Relaxed structures from a DFT study of the etch step (*O)3Si(NH2) + HCl(g) → (*O)3SiCl + NH3(g) (HCl replacing NH2) on α-cristobalite SiO2(101) with 4.9 NH2 per nm²

They can include metastable forms, forms that only their symmetry keeps from distorting, and reference structures, such as a clean host or a free molecule. Many lattices were held, and may come from another functional. Learned potentials proposed many of the starting structures, and made any amorphous part.

A slab (1 Cl, 25 H, 8 N, 56 O and 32 Si atoms), relaxed in r2SCAN+rVV10 with the first 40 atoms held:
122
Lattice="12.8567 0 0 -2.0524 12.6918 0 0 0 25" pbc="T T F"
H 7.08 2.814 6
H 3.353 5.987 6
H -0.375 9.16 6
H 8.755 12.333 6
H 1.73 0.184 6.474
H 10.859 3.357 6.474
H 7.132 6.53 6.474
H 3.405 9.703 6.474
O 5.86 1.102 7.332
O 2.133 4.275 7.332
O 11.262 7.448 7.332
O 7.535 10.621 7.332
Si 6.589 2.542 7.355
Si 2.862 5.715 7.355
Si -0.866 8.888 7.355
Si 8.264 12.061 7.355
Si 2.254 0.295 7.843
O 9.267 0.518 7.774
Si 11.383 3.467 7.843
O 5.539 3.691 7.774
Si 7.656 6.64 7.843
O 1.812 6.864 7.774
Si 3.929 9.813 7.843
O 10.941 10.037 7.774
O 0 2.816 7.898
O 9.129 5.989 7.898
O 5.402 9.162 7.898
O 1.675 12.335 7.898
Si 5.232 0.017 8.345
O 2.383 1.84 8.29
Si 1.505 3.19 8.345
O 11.512 5.013 8.29
Si 10.634 6.363 8.345
O 7.785 8.186 8.29
Si 6.907 9.536 8.345
O 4.058 11.358 8.29
O 7.806 2.577 8.414
O 4.078 5.75 8.414
O 0.351 8.923 8.414
O 9.481 12.096 8.414
Si 9.104 1.722 8.846
Si 5.377 4.892 8.849
Si 1.648 8.066 8.849
O 10.409 2.673 8.867
O 6.679 5.851 8.866
O 2.955 9.019 8.869
Si 10.782 11.239 8.854
O -0.771 12.193 8.867
O 5.267 0.671 9.809
O 1.563 3.814 9.833
O 10.669 6.987 9.83
O 6.895 10.166 9.841
O 8.902 1.135 10.339
O 5.174 4.308 10.336
O 1.423 7.502 10.346
O 10.609 10.667 10.358
Si 4.649 0.441 11.271
O 0.177 2.165 11.32
Si 0.964 3.579 11.312
Si 10.082 6.752 11.311
Si 6.349 9.891 11.333
O 1.886 11.679 11.321
O 9.295 5.343 11.361
O 5.572 8.478 11.356
O 3.618 1.616 11.62
O -0.053 4.79 11.641
O 9.071 7.965 11.652
Si 9.517 1.324 11.825
Si 5.762 4.443 11.838
Si 2.02 7.643 11.841
O 5.297 11.05 11.787
O 10.974 0.651 11.931
O 7.237 3.797 11.919
O 3.491 6.981 11.904
Si -1.68 10.844 11.866
O -0.199 10.209 12.011
O 5.888 0.502 12.315
O 9.622 2.868 12.264
O 5.89 6.001 12.279
O 2.167 9.197 12.294
O -1.573 12.394 12.306
Si 12.48 1.079 12.385
O 2.134 3.583 12.43
Si 8.734 4.222 12.393
O 11.289 6.779 12.385
Si 5.002 7.345 12.366
O 7.56 9.941 12.396
Si 1.334 10.588 12.385
Si 5.131 12.35 12.724
O 8.524 0.519 12.833
Si 3.453 2.716 12.823
O 4.757 3.679 12.835
Si -0.266 5.905 12.805
Si 8.88 9.086 12.811
O 1.041 6.87 12.872
O 10.183 10.048 12.87
N -0.217 1.742 13.94
N 1.632 11.245 13.944
N 8.89 4.823 13.976
N 5.13 7.931 13.976
H -0.393 2.737 14.065
H 8.682 5.806 14.126
H 1.403 12.235 14.07
H 4.477 8.668 14.216
N 3.29 1.948 14.319
N -0.533 5.173 14.314
N 8.624 8.376 14.332
H 3.764 11.47 14.405
N 4.711 11.885 14.392
H 11.356 5.064 14.6
H 12.295 1.224 14.736
H 8.485 4.262 14.719
H 5.077 7.215 14.692
H 7.667 8.304 14.654
H 1.264 10.727 14.733
H 2.381 1.926 14.758
H 5.371 11.282 14.876
H 6.66 0.195 14.984
H 4.071 1.98 14.972
H 0.078 5.358 15.093
H 9.271 8.527 15.089
Cl 6.44 1.74 15.705

A slab (1 Cl, 25 H, 8 N, 56 O and 32 Si atoms), relaxed in r2SCAN+rVV10 with the first 40 atoms held:
122
Lattice="12.8567 0 0 -2.0524 12.6918 0 0 0 25" pbc="T T F"
H 7.08 2.814 6
H 3.353 5.987 6
H -0.375 9.16 6
H 8.755 12.333 6
H 1.73 0.184 6.474
H 10.859 3.357 6.474
H 7.132 6.53 6.474
H 3.405 9.703 6.474
O 5.86 1.102 7.332
O 2.133 4.275 7.332
O 11.262 7.448 7.332
O 7.535 10.621 7.332
Si 6.589 2.542 7.355
Si 2.862 5.715 7.355
Si -0.866 8.888 7.355
Si 8.264 12.061 7.355
Si 2.254 0.295 7.843
O 9.267 0.518 7.774
Si 11.383 3.467 7.843
O 5.539 3.691 7.774
Si 7.656 6.64 7.843
O 1.812 6.864 7.774
Si 3.929 9.813 7.843
O 10.941 10.037 7.774
O 0 2.816 7.898
O 9.129 5.989 7.898
O 5.402 9.162 7.898
O 1.675 12.335 7.898
Si 5.232 0.017 8.345
O 2.383 1.84 8.29
Si 1.505 3.19 8.345
O 11.512 5.013 8.29
Si 10.634 6.363 8.345
O 7.785 8.186 8.29
Si 6.907 9.536 8.345
O 4.058 11.358 8.29
O 7.806 2.577 8.414
O 4.078 5.75 8.414
O 0.351 8.923 8.414
O 9.481 12.096 8.414
Si 1.645 8.067 8.846
Si 10.781 11.241 8.846
Si 9.104 1.718 8.851
O 10.407 2.673 8.866
Si 5.378 4.891 8.851
O 6.678 5.851 8.869
O 2.959 9.011 8.871
O -0.772 12.195 8.865
O 5.271 0.643 9.831
O 1.542 3.836 9.821
O 10.631 6.985 9.834
O 6.99 10.15 9.835
O 8.898 1.125 10.339
O 1.402 7.51 10.346
O 10.59 10.665 10.337
O 5.176 4.326 10.351
Si 4.675 0.411 11.31
O 0.134 2.2 11.308
Si 0.935 3.604 11.295
Si 10.048 6.779 11.327
O 5.532 8.53 11.29
Si 6.362 9.934 11.295
O 1.842 11.683 11.336
O 9.265 5.366 11.401
O -0.073 4.816 11.641
O 5.342 11.146 11.589
O 3.66 1.615 11.658
O 9.046 7.993 11.688
Si 9.482 1.3 11.839
Si -1.707 10.869 11.84
Si 5.746 4.489 11.859
O 3.428 7.011 11.942
Si 1.949 7.676 11.851
O 10.953 0.647 11.953
O 7.218 3.862 11.986
O -0.245 10.194 11.991
O 9.602 2.857 12.246
O -1.557 12.429 12.242
O 5.839 6.072 12.253
Si 4.948 7.399 12.256
O 2.116 9.216 12.317
O 5.874 0.411 12.397
Si 12.466 1.089 12.363
O 2.135 3.607 12.375
Si 8.745 4.222 12.427
O 11.275 6.814 12.377
Si 1.271 10.608 12.403
O 7.473 9.88 12.461
Si 3.445 2.751 12.805
Si -0.306 5.92 12.811
O 10.118 10.145 12.84
Si 5.14 12.24 12.777
O 8.49 0.517 12.859
O 4.738 3.729 12.863
O 1.005 6.885 12.893
Si 8.865 9.116 12.864
N -0.192 1.736 13.927
N 4.969 8.085 13.928
N 8.974 4.722 14.037
H 5.215 9.086 13.984
N 1.493 11.262 13.962
H -0.395 2.724 14.067
H 1.353 12.264 14.083
N 3.212 2.02 14.325
N -0.586 5.176 14.313
N 4.912 11.411 14.256
H 8.378 5.474 14.391
H 4.046 8.005 14.356
N 8.767 8.557 14.44
H 2.238 1.901 14.588
H 11.289 5.106 14.572
H 5.645 7.49 14.611
H 3.945 11.383 14.569
H 12.332 1.198 14.717
H 8.91 3.967 14.712
H 8.063 7.917 14.804
H 1.098 10.766 14.75
H 9.621 8.488 14.974
H 5.529 11.63 15.026
H 3.757 2.365 15.103
H -0.006 5.411 15.104
Cl 6.583 6.433 15.687

A slab (1 Cl, 25 H, 8 N, 56 O and 32 Si atoms), relaxed in r2SCAN+rVV10 with the first 40 atoms held:
122
Lattice="12.8567 0 0 -2.0524 12.6918 0 0 0 25" pbc="T T F"
H 7.08 2.814 6
H 3.353 5.987 6
H -0.375 9.16 6
H 8.755 12.333 6
H 1.73 0.184 6.474
H 10.859 3.357 6.474
H 7.132 6.53 6.474
H 3.405 9.703 6.474
O 5.86 1.102 7.332
O 2.133 4.275 7.332
O 11.262 7.448 7.332
O 7.535 10.621 7.332
Si 6.589 2.542 7.355
Si 2.862 5.715 7.355
Si -0.866 8.888 7.355
Si 8.264 12.061 7.355
Si 2.254 0.295 7.843
O 9.267 0.518 7.774
Si 11.383 3.467 7.843
O 5.539 3.691 7.774
Si 7.656 6.64 7.843
O 1.812 6.864 7.774
Si 3.929 9.813 7.843
O 10.941 10.037 7.774
O 0 2.816 7.898
O 9.129 5.989 7.898
O 5.402 9.162 7.898
O 1.675 12.335 7.898
Si 5.232 0.017 8.345
O 2.383 1.84 8.29
Si 1.505 3.19 8.345
O 11.512 5.013 8.29
Si 10.634 6.363 8.345
O 7.785 8.186 8.29
Si 6.907 9.536 8.345
O 4.058 11.358 8.29
O 7.806 2.577 8.414
O 4.078 5.75 8.414
O 0.351 8.923 8.414
O 9.481 12.096 8.414
Si 5.378 4.896 8.849
Si 10.775 11.235 8.849
Si 9.107 1.72 8.851
O 10.41 2.676 8.866
O 6.684 5.845 8.868
Si 1.648 8.064 8.853
O 2.954 9.018 8.866
O -0.775 12.192 8.868
O 5.241 0.629 9.849
O 1.534 3.849 9.813
O 10.676 7.005 9.821
O 6.963 10.163 9.826
O 8.925 1.154 10.349
O 1.438 7.479 10.343
O 10.548 10.647 10.335
O 5.179 4.334 10.356
Si 4.697 0.348 11.343
O 0.197 2.163 11.308
Si 0.918 3.605 11.274
O 9.3 5.364 11.33
Si 10.078 6.782 11.297
O 5.553 8.534 11.321
Si 6.354 9.942 11.299
O 1.892 11.62 11.378
O -0.123 4.77 11.649
O 9.055 7.979 11.639
O 5.368 11.169 11.63
O 3.645 1.532 11.746
Si 2.02 7.648 11.846
Si -1.713 10.809 11.829
Si 9.487 1.34 11.857
Si 5.771 4.528 11.851
O 3.495 6.997 11.938
O -0.255 10.131 11.911
O 10.967 0.703 11.999
O 7.231 3.868 11.98
O -1.579 12.369 12.234
O 9.607 2.897 12.278
O 2.157 3.656 12.328
O 5.867 6.072 12.309
O 2.129 9.193 12.289
O 5.882 0.413 12.435
Si 12.505 1.058 12.361
Si 8.755 4.269 12.392
O 11.284 6.81 12.374
Si 4.995 7.444 12.381
O 7.539 9.954 12.399
Si 1.235 10.549 12.412
Si 3.461 2.799 12.705
Si -0.287 5.917 12.796
Si 8.85 9.093 12.807
Si 5.159 12.254 12.826
O 8.49 0.567 12.857
O 4.757 3.728 12.854
O 1.043 6.837 12.858
O 10.154 10.058 12.871
N -0.036 1.69 13.928
N 5.16 8.11 13.94
N 8.972 4.913 13.954
N 1.12 11.222 13.951
H -0.296 2.663 14.089
H 8.782 5.904 14.092
H 4.842 9.072 14.067
H 2.116 1.763 14.307
N 3.054 2.205 14.348
N -0.524 5.166 14.311
N 8.602 8.349 14.318
N 4.934 11.458 14.307
H 1.868 11.71 14.442
H 11.351 4.995 14.524
H 7.633 8.273 14.609
H 0.508 10.787 14.625
H 12.502 1.132 14.711
H 8.625 4.381 14.742
H 4.868 7.551 14.73
H 5.783 11.208 14.8
H 3.759 1.518 14.854
H 2.963 2.988 14.994
H 4.295 11.929 14.957
H -0.069 5.587 15.109
H 9.206 8.58 15.092
Cl 4.832 0.546 15.978

A slab (24 H, 8 N, 56 O and 32 Si atoms), relaxed in r2SCAN+rVV10 with the first 40 atoms held:
120
Lattice="12.8567 0 0 -2.0524 12.6918 0 0 0 25" pbc="T T F"
H 7.08 2.814 6
H 3.353 5.987 6
H -0.375 9.16 6
H 8.755 12.333 6
H 1.73 0.184 6.474
H 10.859 3.357 6.474
H 7.132 6.53 6.474
H 3.405 9.703 6.474
O 5.86 1.102 7.332
O 2.133 4.275 7.332
O 11.262 7.448 7.332
O 7.535 10.621 7.332
Si 6.589 2.542 7.355
Si 2.862 5.715 7.355
Si -0.866 8.888 7.355
Si 8.264 12.061 7.355
Si 2.254 0.295 7.843
O 9.267 0.518 7.774
Si 11.383 3.467 7.843
O 5.539 3.691 7.774
Si 7.656 6.64 7.843
O 1.812 6.864 7.774
Si 3.929 9.813 7.843
O 10.941 10.037 7.774
O 0 2.816 7.898
O 9.129 5.989 7.898
O 5.402 9.162 7.898
O 1.675 12.335 7.898
Si 5.232 0.017 8.345
O 2.383 1.84 8.29
Si 1.505 3.19 8.345
O 11.512 5.013 8.29
Si 10.634 6.363 8.345
O 7.785 8.186 8.29
Si 6.907 9.536 8.345
O 4.058 11.358 8.29
O 7.806 2.577 8.414
O 4.078 5.75 8.414
O 0.351 8.923 8.414
O 9.481 12.096 8.414
Si 9.104 1.719 8.852
O 10.409 2.673 8.867
Si 5.376 4.892 8.852
O 6.682 5.846 8.867
Si 1.649 8.066 8.852
O 2.955 9.019 8.868
Si 10.779 11.239 8.852
O -0.772 12.192 8.868
O 5.267 0.654 9.824
O 1.536 3.83 9.823
O 10.668 7.001 9.823
O 6.943 10.172 9.825
O 8.899 1.154 10.352
O 5.171 4.325 10.352
O 1.444 7.5 10.353
O 10.574 10.674 10.353
Si 4.66 0.422 11.296
O 0.159 2.178 11.329
Si 0.934 3.598 11.297
O 9.287 5.351 11.329
Si 10.063 6.771 11.295
O 5.555 8.524 11.327
Si 6.336 9.942 11.297
O 1.83 11.696 11.327
O 3.636 1.624 11.634
O -0.093 4.796 11.64
O 9.039 7.972 11.634
O 5.314 11.146 11.634
Si 9.462 1.326 11.86
Si 5.735 4.498 11.86
Si 2.008 7.672 11.861
Si -1.72 10.846 11.861
O 10.936 0.683 11.986
O 7.209 3.854 11.984
O 3.481 7.028 11.987
O -0.247 10.2 11.989
O 9.572 2.878 12.302
O 5.847 6.051 12.3
O 2.118 9.226 12.301
O -1.609 12.399 12.304
O 5.857 0.447 12.383
Si 12.457 1.089 12.39
O 2.136 3.626 12.376
Si 8.73 4.261 12.389
O 11.263 6.801 12.376
Si 5.003 7.433 12.389
O 7.531 9.965 12.384
Si 1.274 10.607 12.39
Si 3.437 2.75 12.79
Si -0.292 5.926 12.793
Si 8.838 9.095 12.792
Si 5.111 12.268 12.792
O 8.469 0.537 12.87
O 4.743 3.709 12.872
O 1.014 6.884 12.872
O 10.142 10.058 12.871
N -0.183 1.75 13.95
N 8.947 4.921 13.949
N 5.223 8.091 13.95
N 1.49 11.268 13.95
H -0.362 2.745 14.073
H 8.763 5.916 14.072
H 5.033 9.084 14.075
H 1.312 12.264 14.071
N 3.18 1.997 14.299
N -0.552 5.18 14.306
N 8.59 8.343 14.303
N 4.856 11.521 14.304
H 2.199 1.89 14.546
H 11.322 5.066 14.543
H 7.613 8.241 14.564
H 3.88 11.424 14.569
H 12.307 1.234 14.738
H 8.581 4.404 14.737
H 4.859 7.569 14.736
H 1.117 10.755 14.737
H 3.72 2.315 15.09
H -0.026 5.515 15.099
H 9.152 8.633 15.089
H 5.43 11.792 15.087
